First-principles data

| Formula | Symmetry | Case | Theory | Near-Fermi-level density of states (DOS, window half-width ≈ 0.4 eV) [states/eV per atom] |
|---|---|---|---|---|
| TaWN2 | P3m1 | with the lattice vectors of MoWN2 | r2SCAN | 0.348 |